Computed values

transition-state theory on optB88-vdW//r2SCAN+rVV10 predicts that the reaction O-H* + HfCl4 → O-HfCl3* + HCl at a full inhibitor layer of butanoic acid (bound by nPrCOOH + OH* → C4H7O2* + H2O; 5.0 per nm²) on amorphous HfO2 with 6.7 OH/nm² (1.19 nm² cell, gas at 10 Pa) (remark: not checked against measurements; a lower path may exist; from a constrained structure, not a true saddle; one patch of a glass that a learned potential made; with estimated vibrations) has a log10(k/s⁻¹) from the adsorbed state at 250 °C of -20.4.